DFT results

Within TASK, the (100) surface plane of Ni2PtRh (I-4m2) (3.6 Å film) (remark: doubtful) is found to have a spin polarisation near the Fermi level of -65.48 %. Within DFT-r2SCAN, AlRu3Ti2 (P4/mmm) is found to have a formation energy of -0.85 eV/atom. Within evGW@r2SCAN, ordered Cs0.5Rb0.5Se3 (P1) is found to have a calculated band gap of 2.89 eV. CuSn4 (Ccce) was studied in DFT-PBEsol, where its density of states within about 0.4 eV of the Fermi level equals 0.431 states/eV per atom and its highest zone-centre vibration of the computed cell equals 158.6 cm⁻¹. Al3NiTi (Cmcm) was studied in MACE-MPA-0 (machine-learned potential) (remark: doubtful: it relaxed to a cell whose proportions differ from the given one's by over 8%), where its shear modulus (Hill average) equals 40.60 GPa, its Young's modulus (Hill average) equals 109.7 GPa, its highest zone-centre vibration of the computed cell equals 340.7 cm⁻¹, its energy of mixing from Ti2Al3 and Ni2Al3 in the I4/mmm structure equals 129.3 meV/atom, its Poisson's ratio (Hill average) equals 0.351 and its longitudinal speed of sound in a polycrystal equals 6.460 km/s. The (10-10) surface plane of SnAs (P63/mmc) (13.7 Å film) was studied in DFT-HSE06, where its work function equals 4.91 eV. An O_N center (site 4 of 4) in Ti2ZrN3 (P-3m1) (1 in 24) was studied in r2SCAN+D3(BJ), where its density of states within about 0.4 eV of the Fermi level equals 0.377 states/eV per atom. In3Y3SeS5 (Cm) was studied in DFT-r2SCAN (remark: doubtful: this method may have relaxed the cell to another structure than the given one), where its volume equals 27.6 Å³/atom. Within DFT-HSE06, a neutral Vac_Ir center (next to 11 Ir and 1 Nb) in Ir8Nb (I4/mmm) (27-atom cell, Nb-rich) (remark: doubtful: it includes the strain energy of another functional's geometry) is found to have a formation energy of 2.71 eV. Within DFT-r2SCAN, MnTiHfMg3N6 (C2) is found to have a longitudinal speed of sound in a polycrystal of 8.313 km/s, a transverse speed of sound in a polycrystal of 5.090 km/s and an elastic Debye temperature of 775.9 K. Within DFT-r2SCAN, a Si_Ga center (5-fold site) in Ga3NiPt4La2 (C222) (1 in 9) is found to have a density of states within about 0.4 eV of the Fermi level of 0.599 states/eV per atom. Within DFT-r2SCAN, the (100) surface plane of Cu6Pt2Mn (C2/m) (10.5 Å film) (remark: not the ground state) is found to have a density of states within about 0.2 eV of the Fermi level of 0.384 states/eV per atom, a spin polarisation near the Fermi level of -6.91 % and a largest spin moment on one atom of 3.984 μB. Al3CoRh2 (P4/mmm) was studied in DFT-PBEsol, where its lowest optical phonon at the zone centre (negative if imaginary) equals 125.4 cm⁻¹. SnGeC3Si7 (Cm) was studied in PET-OMat-S (machine-learned potential), where its volume equals 15.5 Å³/atom. Within r2SCAN+rVV10, an Au_Zn center in AlZnCa (C2/m) (1 in 12) is found to have a density of states within about 0.4 eV of the Fermi level of 0.424 states/eV per atom. Within DFT-HSE06, a (110)-cut slab of NiK2O2 (about 11 Å thick, with Mn for the outermost Ni) is found to have an electron affinity of 1.97 eV. Within DFT-PBEsol, a Fe_Ni center (site 2 of 3) in Ni9Hf2Mg (C2/m) (1 in 27) is found to have a density of states within about 0.4 eV of the Fermi level of 0.961 states/eV per atom, a spin polarisation near the Fermi level of -13.69 %, a net spin moment of the cell of 5.932 μB and a largest spin moment on one atom of 2.763 μB. A neutral Vac_O center (next to 2 Bi) in Bi3FeBa4O12 (Im-3m) (40-atom cell) was studied in optPBE-vdW, where its density of states within about 0.4 eV of the Fermi level equals 0.135 states/eV per atom and its largest spin moment on one atom equals 3.457 μB. A (100) film of RbMgAgTe2 (about 9 Å thick, with Se for the outermost Te) was studied in DFT-PBEsol, where its ionization energy equals 4.09 eV. Within SCAN, the (10-10) surface of Ba2SrS3 (P-3m1) (3.8 Å film) is found to have an ionization energy of 3.60 eV. Within MACE-MPA-0 (machine-learned potential), AcBaO2I (I4mm) is found to have an elastic constant C44 of 6.43 GPa, a Poisson's ratio (Hill average) of 0.293, a longitudinal speed of sound in a polycrystal of 3.034 km/s, a transverse speed of sound in a polycrystal of 1.641 km/s and an elastic Debye temperature of 179.6 K. Within HSEsol+SOC, Ir2Ti2Ca (I4/mmm) is found to have a calculated band gap of 0.00 eV. Within optPBE-vdW, a neutral Ba_i center in Ba5Ge2Bi (I4/mcm) (32-atom cell) is found to have a density of states within about 0.4 eV of the Fermi level of 0.720 states/eV per atom. A Ge_C center (next to 1 Mo and 3 Si) in MoWSi3C5 (R3m) (1 in 20) was studied in DFT-r2SCAN, where its substitution energy equals 2.92 eV.